DFT results

Compound, System, Method, Remark, Reaction energy of the ligand's uptake [eV]
β-ZrF4(100) + 1 ZrF4 unit, "reaction Zr* + PEt3(g) → Zr(PEt3)* at the added Zr atom (originally bonded to 6 F), 1.54 nm² cell", rev-vdW-DF2//r2SCAN+rVV10, not checked against measurements; a state may be metastable, -1.30
amorphous form of HfOF2, "reaction Hf(C2H5)3* + F* + Zn(C2H5)2(g) → Hf(C2H5)4* + ZnF(C2H5)(g) at a top Hf atom (originally bonded to 6 F), 1.39 nm² cell", rev-vdW-DF2//r2SCAN+rVV10, not checked against measurements; one site of one small amorphous model, 1.79
ZnF2(110), "reaction Zn(CH3COO)* + F* + CH3COOH(g) → Zn(CH3COO)2* + HF(g) at a top Zn atom (originally bonded to 5 F), 1.65 nm² cell", ωB97M-V//r2SCAN+rVV10, not checked against measurements; a state may be metastable, -0.32
surface site with coordination number 5 on α-AlF3(01-12), "reaction Al* + DME(g) → Al(DME)* (DME = 1,2-dimethoxyethane) at a top Al atom (originally bonded to 5 F), 1.92 nm² cell", HSE06-D3(BJ)//r2SCAN+rVV10, not checked against measurements, -2.38